Calculations on Rh2AlSi2 in P-3m1 with r2SCAN meta-GGA yield a G of 67.1 GPa, a Young's modulus (Y) of 179 GPa, a Poisson coefficient of 0.33, a density ρ of 6.68 g/cm3, a bulk modulus of elasticity of 176 GPa and an A_U of 0.63.
With r2SCAN meta-GGA, we obtain for Ti₄N₃ in Cmmm, No. 65 a G of 127 GPa, a Young's modulus (Y) of 325 GPa, a Poisson coefficient of 0.27, a density ρ of 5.17 g/cm3, a bulk modulus of elasticity of 240 GPa and an A_U of 0.11.
With r2SCAN meta-GGA, we obtain for ThNi₂H₂ in P6/mmm, No. 191 a G of 28.0 GPa, a Young's modulus (Y) of 78.7 GPa, a Poisson coefficient of 0.41, a density ρ of 10.3 g/cm3, a bulk modulus of elasticity of 141 GPa and an A_U of 1.2.
Calculations on MgNi₄Ag in F4̄3m, No. 216 with r2SCAN meta-GGA yield a G of 72.4 GPa, a Young's modulus (Y) of 187 GPa, a Poisson coefficient of 0.29, a density ρ of 7.99 g/cm3, a bulk modulus of elasticity of 151 GPa and an A_U of 0.08.
With r2SCAN meta-GGA, we obtain for CaHf2N3 in P63/mmc a G of 147 GPa, a Young's modulus (Y) of 356 GPa, a Poisson coefficient of 0.21, a density ρ of 9.74 g/cm3, a bulk modulus of elasticity of 205 GPa and an A_U of 0.09.
With r2SCAN meta-GGA, we obtain for MgNiRhSb in F4̄3m, No. 216 a G of 34.1 GPa, a Young's modulus (Y) of 94.9 GPa, a Poisson coefficient of 0.39, a density ρ of 8.47 g/cm3, a bulk modulus of elasticity of 144 GPa and an A_U of 6.0.
With r2SCAN meta-GGA, we obtain for HoIrGe in Pnma, No. 62 a G of 72.2 GPa, a Young's modulus (Y) of 187 GPa, a Poisson coefficient of 0.29, a density ρ of 13 g/cm3, a bulk modulus of elasticity of 149 GPa and an A_U of 0.33.
With r2SCAN meta-GGA, we obtain for TmCuIn in P6̄2m, No. 189 a G of 47.0 GPa, a Young's modulus (Y) of 120 GPa, a Poisson coefficient of 0.27, a density ρ of 9.57 g/cm3, a bulk modulus of elasticity of 88.0 GPa and an A_U of 2.0.
Calculations on Nb₅Ga₂Sb in I4/mcm, No. 140 with r2SCAN meta-GGA yield a G of 104 GPa, a Young's modulus (Y) of 260 GPa, a Poisson coefficient of 0.26, a density ρ of 8.53 g/cm3, a bulk modulus of elasticity of 178 GPa and an A_U of 0.05.
Calculations on Sr₂InReN₄ in P1̄, No. 2 with r2SCAN meta-GGA yield a G of 31.7 GPa, a Young's modulus (Y) of 81.2 GPa, a Poisson coefficient of 0.28, a density ρ of 6.05 g/cm3, a bulk modulus of elasticity of 56.8 GPa and an A_U of 0.72.
With r2SCAN meta-GGA, we obtain for Fe₂Zn₅ in P4/mbm, No. 127 a G of 53.8 GPa, a Young's modulus (Y) of 138 GPa, a Poisson coefficient of 0.28, a density ρ of 7.50 g/cm3, a bulk modulus of elasticity of 104 GPa and an A_U of 1.1.
Calculations on Y7Zn in P4/mmm with r2SCAN meta-GGA yield a G of 27.8 GPa, a Young's modulus (Y) of 68.4 GPa, a Poisson coefficient of 0.23, a density ρ of 4.64 g/cm3, a bulk modulus of elasticity of 42.6 GPa and an A_U of 0.82.
With r2SCAN meta-GGA, we obtain for Hf5Sn3 in P63/mcm a G of 53.9 GPa, a Young's modulus (Y) of 141 GPa, a Poisson coefficient of 0.31, a density ρ of 11.9 g/cm3, a bulk modulus of elasticity of 121 GPa and an A_U of 0.55.
With r2SCAN meta-GGA, we obtain for Sc₂Mn₂C₃ in C2/m, No. 12 a G of 90.8 GPa, a Young's modulus (Y) of 227 GPa, a Poisson coefficient of 0.25, a density ρ of 4.76 g/cm3, a bulk modulus of elasticity of 152 GPa and an A_U of 0.21.
Calculations on MnVTe₃ in P2₁/m, No. 11 with r²SCAN+rVV10 yield a G of 24.8 GPa, a Young's modulus (Y) of 63.2 GPa, a Poisson coefficient of 0.28, a density ρ of 6.42 g/cm3, a bulk modulus of elasticity of 46.8 GPa and an A_U of 0.29.
With r2SCAN meta-GGA, we obtain for YMnCoGe2 in I-4m2 a G of 70.6 GPa, a Young's modulus (Y) of 172 GPa, a Poisson coefficient of 0.22, a density ρ of 6.89 g/cm3, a bulk modulus of elasticity of 100 GPa and an A_U of 0.08.
Calculations on Mg₄Bi₂N in I4/mmm, No. 139 with r2SCAN meta-GGA yield a G of 21.6 GPa, a Young's modulus (Y) of 57.8 GPa, a Poisson coefficient of 0.34, a density ρ of 6.17 g/cm3, a bulk modulus of elasticity of 60.1 GPa and an A_U of 1.8.
Calculations on monoclinic BaBiO₃ in C2/m, No. 12 with r2SCAN meta-GGA yield a G of 46.2 GPa, a Young's modulus (Y) of 123 GPa, a Poisson coefficient of 0.33, a density ρ of 7.90 g/cm3, a bulk modulus of elasticity of 119 GPa and an A_U of 0.47. In the lab, BaBiO3 (C2/m) shows a bulk modulus of 157 GPa (high-pressure X-ray diffraction). In the lab, BaBiO3 (orthorhombic) shows a density of 7.88 g/cm³.
With r2SCAN meta-GGA, we obtain for Cu2MgCr4S8 in R-3m a G of 54.7 GPa, a Young's modulus (Y) of 138 GPa, a Poisson coefficient of 0.26, a density ρ of 4.06 g/cm3, a bulk modulus of elasticity of 96.5 GPa and an A_U of 0.13.
Calculations on C₅H₇N₅O₆ in P1̄, No. 2 with r²SCAN+rVV10 yield a G of 10.9 GPa, a Young's modulus (Y) of 28.9 GPa, a Poisson coefficient of 0.32, a density ρ of 1.94 g/cm3, a bulk modulus of elasticity of 21.7 GPa and an A_U of 9.1.
With r2SCAN meta-GGA, we obtain for YMg₇ in I4/mmm, No. 139 a G of 21.7 GPa, a Young's modulus (Y) of 55.4 GPa, a Poisson coefficient of 0.27, a density ρ of 2.24 g/cm3, a bulk modulus of elasticity of 40.6 GPa and an A_U of 4.3.
With r2SCAN meta-GGA, we obtain for Sc₃Ni₁₁Ge₄ in P6₃/mmc, No. 194 a G of 65.9 GPa, a Young's modulus (Y) of 174 GPa, a Poisson coefficient of 0.32, a density ρ of 7.64 g/cm3, a bulk modulus of elasticity of 163 GPa and an A_U of 0.06.
Calculations on Rh4IrPt4 in I4/mmm with r2SCAN meta-GGA yield a G of 126 GPa, a Young's modulus (Y) of 331 GPa, a Poisson coefficient of 0.31, a density ρ of 17.7 g/cm3, a bulk modulus of elasticity of 290 GPa and an A_U of 0.20.
Calculations on Li₂US₃ in C2/m, No. 12 with r2SCAN meta-GGA yield a G of 23.7 GPa, a Young's modulus (Y) of 60.0 GPa, a Poisson coefficient of 0.26, a density ρ of 4.79 g/cm3, a bulk modulus of elasticity of 41.9 GPa and an A_U of 0.37.